Computed values

Task: estimate the rVV10 result for La2CuAl7 (P4mm).
Answer: density of states within about 0.4 eV of the Fermi level 0.393 states/eV per atom

Q: What does RPBE give for the v_O^{0} defect in ilmenite-type MnNiO3 (R-3) (simulation box of 40 atoms)?
A: The net spin moment of the cell is 10 μB and the largest spin moment on one atom is 3.253 μB.

Q: What does GGA-PBEsol give for MnCoB2(100) (Pmn21) (slab thickness = 4.5 Å)?
A: The net magnetic moment is 0.6 μB/atom.

Q: What does PBE+rVV10L give for a sheet of WSeTe (P63mc) (2 layers) (remark: doubtful)?
A: The electron affinity is 4.5 eV.

Q: What does PBE+D3(BJ) give for a 2D sheet of TiSn2S6 (C2/m) (2L)?
A: The mean distance to the nearest neighbour is 2.499 Å, the height between the outermost atoms is 8.808 Å and the mean spacing of the layers is 5.736 Å.

Task: estimate the WC result for marcasite-type iron diselenide(100) (slab thickness = 21.2 Å) (remark: doubtful: it includes the strain energy of another functional's geometry).
Answer: surface energy 1.8 J/m2

Task: estimate the GGA-PBE result for the (100) surface of Cr2PAs (Pmn21) (9.3 Å film) (remark: doubtful).
Answer: work function 4.3 eV

Task: estimate the GGA-PBEsol result for the (010) surface of Li2ScBiS4 (C2/m) (9.4 Å film).
Answer: surface energy 0.7 J/m2